Within TASK, V_O–N complex near the a-HfO<sub>2</sub>/a-InGa<sub>3</sub>Zn<sub>2</sub>O<sub>8</sub> interface (distance from interface 1 into the amorphous InGa<sub>3</sub>Zn<sub>2</sub>O<sub>8</sub>: 0.7 Å) (remark: one site in one model; includes a wider rearrangement of the stack; the same calculation in HSE06 missed its lab check) is found to have an ε(+4/+3) − E<sub>VBM</sub>, a-InGa<sub>3</sub>Zn<sub>2</sub>O<sub>8</sub> of 1.30 eV and an ε(+3/+2) − E<sub>VBM</sub>, a-InGa<sub>3</sub>Zn<sub>2</sub>O<sub>8</sub> of 1.67 eV. Within HSE06 hybrid DFT, near-interfacial O_i defect in an a-Al<sub>2</sub>O<sub>3</sub>/a-InGa<sub>3</sub>Zn<sub>2</sub>O<sub>8</sub> stack (2.9 Å from interface 2 in a-Al<sub>2</sub>O<sub>3</sub>, bonded to 2 O for q = +2 and to 3 Al for q = -2) (remark: one site in one model; the glass itself may hold the carrier; this method missed its lab check) is found to have an ε(0/-2) − E<sub>VBM</sub>, a-InGa<sub>3</sub>Zn<sub>2</sub>O<sub>8</sub> of 2.28 eV, a thermodynamic transition level (0/-2), energy below the conduction band minimum of amorphous InGa<sub>3</sub>Zn<sub>2</sub>O<sub>8</sub> of 0.58 eV, an ε(0/-2) − E<sub>VBM</sub>, a-Al<sub>2</sub>O<sub>3</sub> of 1.96 eV and a thermodynamic transition level (0/-2), energy below the conduction band minimum of amorphous Al<sub>2</sub>O<sub>3</sub> of 3.48 eV.